| Crystal | Symmetry | Case | Theory | Remark | Result |
|---|---|---|---|---|---|
| Si0.25Ge0.75 (001) 2x1, clean, fully strained to Si, in-plane strain −3.0% | - | reaction BH3(g) → BH2* + H* (dissociative adsorption) at the two atoms of one dimer (bare Si and bare Si), 2.36 nm² cell | RPBE//r2SCAN+rVV10 | r2SCAN+rVV10 missed its lab check on barriers; one random arrangement of the alloy | activation barrier (from the adsorbed state) 0.09 eV; transition-state energy (relative to the separated reactants) -1.44 eV; reverse barrier 0.05 eV |
| gaseous WO(CH3O)F3 | - | - | ωB97X-D3(BJ) | - | dipole moment 4.03 D |
| amorphous In-Zn oxide (In:Zn = 1:1) | - | In atom (neighbours O at 2.00, 2.13, 2.25 and 2.32 Å; H at 1.80 and 2.36 Å; nearest metal Zn at 2.96 Å; 1.8 Å from the defect) at an O vacancy holding two H (charge 0; as two H on metals; the missing O was bonded to 4 In; nearest metals In at 2.1 Å, In at 2.2 Å, In at 2.2 Å, In at 2.3 Å and Zn at 3.5 Å) | r²SCAN | not checked against measurements; a learned potential made the glass; with the core hole its sign may differ | initial-state In 1s binding-energy shift (relative to its element's mean in the defect-free film) 0.21 eV; initial-state In 1s binding-energy shift (relative to the same atom without the defect) 0.16 eV |
| the gas-phase dissociative ionization e⁻ + BeBr → Be + Br⁺ + 2 e⁻ | - | - | ωB97M-V//ωB97X-D3(BJ) | not checked against measurements | thermochemical threshold energy at 0 K 14.73 eV |
| single gas-phase pair of neutral In and Sb atoms | - | lowest electronic state found, the interaction energy over the bare nuclei's repulsion | scalar-relativistic r2SCAN | not checked against measurements | screening function (1.4 Å apart) 0.00189; screening function (1.5 Å apart) 0.00132; screening function (1.6 Å apart) 0.000913; screening function (1.8 Å apart) 0.000411; screening function (2 Å apart) 0.000149; screening function (2.2 Å apart) 1.04e-05 |
| gaseous GeH2(OMe)2⁺ | - | doublet, cation of: dimethoxygermane | ωB97X-D3(BJ) | - | zero-point energy 2.657 eV |
| bare (0001) face of ruthenium | - | tricarbonyl(trimethylenemethane)ruthenium adsorbed on a full inhibitor layer of thiophene (bound by thiophene → C4H4S*; 2.5 per nm²), less one molecule per cell,, 1.57 nm² cell, gas at 10 Pa | transition-state theory on optB88-vdW//r2SCAN+rVV10 | not checked against measurements; it binds more strongly between the inhibitors; with estimated vibrations | log10 of the equilibrium fractional coverage by the intact molecule, ignoring reactions (250 °C) -6.3 |
| BPSG with an atomic ratio B:P:Si = 3:2:14 (modeled as Si28B6P4O75) | - | reaction P=O + H2O → P(OH)-OH of one molecule with one P=O bond, at one 1.45 Å bond picked for a low transition state, with the attacked P bonded to 4 O, and the double bond's O to 1 P, in the product | r2SCAN+rVV10 | the glass is a bond-switching model | distance from the attacked P to the double bond's O 1.60 Å; distance from the attacked P to the molecule's O 1.67 Å; distance from the molecule's O to the transferred H 3.17 Å; distance from the double bond's O to the transferred H 0.97 Å |
| In-for-Ta substitution in amorphous Ta4N5 | - | mean over sites | r²SCAN | a learned potential made the glass | Bader charge of In 1.31 e; Bader volume of In 14.3 Å³; magnetic moment of In 0.0 μB; distance from In to its nearest atom 2.13 Å |
| P at the Σ5 (001) twist grain boundary in fcc Cu | - | one solute atom per 0.64 nm² | GGA-PBEsol | the same calculation in r2SCAN missed its lab check | segregation energy from a substitutional site in bulk Cu (negative if bound) (most stable site) -0.47 eV |
| polar o-ZrO2 with 6.25% of the cations replaced by Ti | - | clamped to the polar phase's (111) plane at 0% biaxial strain, in its own lowest orientation, one quasi-random Zr30Ti2O64 cell | r2SCAN+rVV10 | not checked against measurements | shortest edge of the pseudocubic cell 5.037 Å; middle edge of the pseudocubic cell 5.064 Å; longest edge of the pseudocubic cell 5.267 Å |
| clean (10-10) surface of InN | - | reaction Sc (adatom) + In (top layer) → Sc (top layer) + In (adatom) (an adatom's exchange into the top layer), 1.61 nm² cell | transition-state theory on HSE06-D3(BJ)//r2SCAN+rVV10 | not checked against measurements; its electronic state is in doubt | log10 of the rate constant of crossing the barrier in s⁻¹ (400 °C) 11.3; log10 of the rate constant of crossing the barrier in s⁻¹ (550 °C) 11.6; log10 of the rate constant of crossing the barrier in s⁻¹ (700 °C) 11.8 |
| glassy InGaZnO4 | - | O atom (bonded to 1 In, 1 Ga and 1 Zn; 3.16 Å from the defect) at an O vacancy holding one H (charge -1; as H on metal; the missing O was bonded to 2 In and 2 Zn; nearest metals In at 2.0 Å, Zn at 2.0 Å, In at 2.5 Å, Zn at 2.8 Å and Ga at 3.6 Å) | r²SCAN | not checked against measurements; a learned potential made the glass; it may ionize in a larger cell; metals trap two of the electrons, and in HSE06 such forms are almost never as stable as charge +1; without the cell's charged background, about 0.2 eV higher per unit of positive charge; with the core hole its sign may differ | initial-state O 1s binding-energy shift (relative to its element's mean in the defect-free film) -0.24 eV; initial-state O 1s binding-energy shift (relative to the same atom without the defect) 0.09 eV |
| short-circuited metal-ferroelectric-metal capacitor of P4mm PbZr0.5Ti0.5O3(001) with NiO2-terminated LaNiO3(001) as the metal | - | 17 cation planes thick, ending in PbO, ordered alloy, cubic perovskite LaNiO3 strained to fit the film, abrupt single-domain model, planes counted from the interface that the polarization points away from | r2SCAN+rVV10 | not checked against measurements; the electrode is strained by up to 5.1% | out-of-plane polar cation-anion offset in cation plane 7 0.41 Å; out-of-plane polar cation-anion offset in cation plane 8 0.31 Å; out-of-plane polar cation-anion offset in cation plane 9 0.41 Å; out-of-plane polar cation-anion offset in cation plane 10 0.31 Å; out-of-plane polar cation-anion offset in cation plane 11 0.41 Å; out-of-plane polar cation-anion offset in cation plane 12 0.31 Å |
| freestanding ZrO2 membrane with (101) faces and 8 cation layers, derived from the polar oIII polymorph (Pca2_1) | - | polar axis c, 1×2 cell, with 3 × (F⁻ added on the positive face and O replaced by F on the negative face) per 74 Å² cell | PBEsol on r2SCAN+rVV10 geometries | not checked against measurements; includes the effect of the field from its faces' net charge | excess energy per surface area (mean of both faces, relative to the crystal and free HF and H2O at 0 K) 0.762 J/m²; energy relative to the bulk monoclinic (P21/c) phase and free HF and H2O at 0 K 272.8 meV per cation; energy change from the bare film (per pair of charges put on the faces, taking up HF and giving off H2O, negative if favorable) -3.153 eV |
| H out-diffusion at the Ni/Si-terminated NiSi(010) surface | - | axes b < a < c, 1.7 H atoms/nm², from its most stable site 2.15 to 4.3 Å deep to that up to 2.15 Å deep, no tunneling | BEEF-vdW + harmonic transition-state theory on rescaled rev-vdW-DF2 geometries and vibrations | not checked against measurements | log10 of the rate constant in s⁻¹ (200 °C) 10.9; log10 of the rate constant in s⁻¹ (300 °C) 11.3; log10 of the rate constant in s⁻¹ (400 °C) 11.6 |
| an isolated pair of neutral Ca and Cd atoms | - | lowest electronic state found, relative to the separate atoms | scalar-relativistic LDA | not checked against measurements | interaction energy (2 Å apart) 4.155 eV; interaction energy (2.2 Å apart) 2.301 eV; interaction energy (2.4 Å apart) 1.201 eV; interaction energy (2.6 Å apart) 0.477 eV; interaction energy (2.8 Å apart) 0.071 eV; interaction energy (3 Å apart) -0.143 eV |
| an extra Ge atom in amorphous Al2O3 | - | charge +3, mean over cells' lowest sites | r²SCAN | this method missed its lab check; a learned potential made the glass | distance from Ge to its nearest atom 1.85 Å |
| substrate-free Hf0.5Zr0.5O2 film 12 cation layers thick, cut parallel to the (112) plane of the tetragonal P42/nmc crystal | - | indexed on a 3.6 × 3.6 × 5.2 Å cell, Hf and Zr in alternate planes, bare | r2SCAN on r2SCAN+rVV10 geometries | not checked against measurements | energy of the crystal that it was cut from relative to the bulk monoclinic (P21/c) phase 114.1 meV per cation |
| titanium arsenide (TiAs) | P63/mmc, #194 | r2SCAN structure | LAK | - | ballistic conductance per area (across the (0001) plane) 0.250 ×10¹⁵ S/m²; ballistic conductance per area (across the (10-10) plane) 0.331 ×10¹⁵ S/m²; ballistic conductance per area (across the (11-20) plane) 0.340 ×10¹⁵ S/m²; ballistic conductance per area (across the (10-11) plane) 0.328 ×10¹⁵ S/m² |
| surface reaction AlI3_ads → AlI2_ads + I_ads on IrAl(110), Al/Ir termination | - | - | rev-vdW-DF2 | this method puts whole depositions too far uphill | reaction energy (each species adsorbed separately) -0.03 eV |
| interstitial S inside the layer in free-standing monolayer GaS | - | - | HSE06 | one charge is never the lowest in HSE06 (negative U); such values missed their lab check | transition level above valence band (+2/+1) 0.00 eV; transition level below conduction band (+2/+1) 3.24 eV; transition level relative to the vacuum level (+2/+1) -6.77 eV; transition level above valence band (+1/0) -0.04 eV; transition level below conduction band (+1/0) 3.27 eV; transition level relative to the vacuum level (+1/0) -6.81 eV |
| monoclinic (P21/c) HfO2 with uncompensated vacancies on 3.12% of the O sites | - | clamped to the polar phase's (111) plane at -2% biaxial strain, in its own lowest orientation, Hf32O62 cell | r2SCAN+rVV10 | not checked against measurements; the monoclinic phase is strongly distorted | energy relative to the polar Pca21 film 15.6 meV per formula unit |
| amorphous In-Zn oxide (In:Zn = 1:2) | - | O atom (bonded to 4 Zn; 3.04 Å from the defect) at an O vacancy holding one H (charge +1; as H on metal; the missing O was bonded to 1 In and 3 Zn; nearest metals Zn at 1.6 Å, Zn at 2.3 Å, In at 2.3 Å, Zn at 2.9 Å and Zn at 3.6 Å) | LAK on r2SCAN geometries | such values missed their lab check; a learned potential made the glass; includes a lasting rearrangement of the glass | quadrupole coupling C_Q of ¹⁷O 2.30 MHz |